Calculated properties

When substitutional Sn on one Si site 3.1 Å below the Si-terminated C54-TiSi2(111) surface (indices refer to a cell with a < b < c) is calculated with rev-vdW-DF2 (remark: the clean surface is partly reconstructed), the vertical position of Sn above the clean surface's outermost atoms is -3.03 angstrom, the deviation of the tin atom from the regular lattice position is 0.09 angstrom, the d_min(Sn–Si) is 2.66 angstrom, the d_min(Sn–Ti) is 2.68 angstrom, the Bader charge on Sn is -0.26 e and the largest shift in a host atom's position is 0.26 angstrom.

We ran rev-vdW-DF2 on Sn substituting for one Al atom at a depth of 5.4 Å in Al-terminated Al3Ti(110) and found that its vertical position of Sn above the clean surface's outermost atoms is -5.31 angstrom, its deviation of the tin atom from the regular lattice position is 0.05 angstrom, its d_min(Sn–Al) is 2.77 angstrom, its d_min(Sn–Ti) is 2.87 angstrom, its Bader charge on Sn is -1.33 e and its largest shift in a host atom's position is 0.13 angstrom.

We ran rev-vdW-DF2 on Sn in place of one Si atom 4.2 Å below the Si-terminated TaSi2(10-12) surface and found that its vertical position of Sn above the clean surface's outermost atoms is -4.08 angstrom, its deviation of the tin atom from the regular lattice position is 0.08 angstrom, its d_min(Sn–Si) is 2.68 angstrom, its d_min(Sn–Ta) is 2.72 angstrom, its Bader charge on Sn is -0.14 e and its largest shift in a host atom's position is 0.21 angstrom.

We ran rev-vdW-DF2 on Sn in place of one Ru atom 4.2 Å below the Ru/Si-terminated CsCl-type RuSi(110) surface and found that its vertical position of Sn above the clean surface's outermost atoms is -4.15 angstrom, its deviation of the tin atom from the regular lattice position is 0.09 angstrom, its d_min(Sn–Si) is 2.68 angstrom, its d_min(Sn–Ru) is 2.82 angstrom, its Bader charge on Sn is 0.45 e and its largest shift in a host atom's position is 0.28 angstrom.

We ran rev-vdW-DF2 on a substitutional tin impurity on a host site 0.7 Å below the stepped (211) face of iridium and found that its vertical position of Sn above the clean surface's outermost atoms is -0.04 angstrom, its deviation of the tin atom from the regular lattice position is 0.72 angstrom, its d_min(Sn–Ir) is 2.76 angstrom, its Bader charge on Sn is 0.79 e and its largest shift in a host atom's position is 0.06 angstrom.

When Sn in place of one Co atom in the top plane of the ferromagnetic Co(0001) surface is calculated with rev-vdW-DF2, the vertical position of Sn above the clean surface's outermost atoms is 0.75 angstrom, the deviation of the tin atom from the regular lattice position is 0.75 angstrom, the d_min(Sn–Co) is 2.63 angstrom, the Bader charge on Sn is 0.23 e, the change in the slab's magnetic moment is -2.6 μB and the largest shift in a host atom's position is 0.05 angstrom.

When the Si-terminated tetragonal WSi2(112) surface with one Si atom at 0.5 Å depth replaced by Sn is calculated with rev-vdW-DF2, the vertical position of Sn above the clean surface's outermost atoms is 0.02 angstrom, the deviation of the tin atom from the regular lattice position is 0.54 angstrom, the d_min(Sn–Si) is 2.82 angstrom, the d_min(Sn–W) is 2.89 angstrom, the Bader charge on Sn is 0.15 e and the largest shift in a host atom's position is 0.29 angstrom.

When Sn_Mo in Mo(111) (site depth 5.2 Å) is calculated with rev-vdW-DF2, the vertical position of Sn above the clean surface's outermost atoms is -5.08 angstrom, the deviation of the tin atom from the regular lattice position is 0.11 angstrom, the d_min(Sn–Mo) is 2.75 angstrom, the Bader charge on Sn is -0.18 e and the largest shift in a host atom's position is 0.15 angstrom.

We ran rev-vdW-DF2 on Sn_Rh in Rh(111) (site depth 2.2 Å) and found that its vertical position of Sn above the clean surface's outermost atoms is -2.10 angstrom, its deviation of the tin atom from the regular lattice position is 0.06 angstrom, its d_min(Sn–Rh) is 2.71 angstrom, its Bader charge on Sn is 0.93 e and its largest shift in a host atom's position is 0.10 angstrom.

When the Sn_Si defect in the topmost plane of the Si-terminated (110) surface of Mo3Si is calculated with rev-vdW-DF2, the vertical position of Sn above the clean surface's outermost atoms is 0.45 angstrom, the deviation of the tin atom from the regular lattice position is 0.46 angstrom, the d_min(Sn–Mo) is 2.83 angstrom, the Bader charge on Sn is -0.17 e and the largest shift in a host atom's position is 0.08 angstrom.

When Sn substituting for one Si atom at a depth of 5.1 Å in Si-terminated PtSi(011) (c > a > b cell setting) is calculated with rev-vdW-DF2, the vertical position of Sn above the clean surface's outermost atoms is -5.07 angstrom, the deviation of the tin atom from the regular lattice position is 0.07 angstrom, the d_min(Sn–Pt) is 2.61 angstrom, the d_min(Sn–Si) is 2.99 angstrom, the Bader charge on Sn is 0.86 e and the largest shift in a host atom's position is 0.22 angstrom.

When Sn in place of one Al atom in the top plane of the Al-terminated Al3Ta(110) surface is calculated with rev-vdW-DF2, the vertical position of Sn above the clean surface's outermost atoms is 0.39 angstrom, the deviation of the tin atom from the regular lattice position is 0.39 angstrom, the d_min(Sn–Al) is 2.79 angstrom, the d_min(Sn–Ta) is 3.06 angstrom, the Bader charge on Sn is -0.75 e and the largest shift in a host atom's position is 0.08 angstrom.

When the Sn_Si defect in the topmost plane of the Si-terminated (011) surface of IrSi (c > a > b cell setting) is calculated with rev-vdW-DF2, the vertical position of Sn above the clean surface's outermost atoms is 0.68 angstrom, the deviation of the tin atom from the regular lattice position is 0.69 angstrom, the d_min(Sn–Ir) is 2.72 angstrom, the d_min(Sn–Si) is 2.93 angstrom, the Bader charge on Sn is 0.60 e and the largest shift in a host atom's position is 0.23 angstrom.

When Sn in place of one Rh atom 0.2 Å below the Al/Rh-terminated RhAl(110) surface (Sn relaxes off the site) is calculated with rev-vdW-DF2, the vertical position of Sn above the clean surface's outermost atoms is 0.86 angstrom, the deviation of the tin atom from the regular lattice position is 1.05 angstrom, the d_min(Sn–Al) is 2.85 angstrom, the d_min(Sn–Rh) is 2.99 angstrom, the Bader charge on Sn is -0.27 e and the largest shift in a host atom's position is 0.18 angstrom.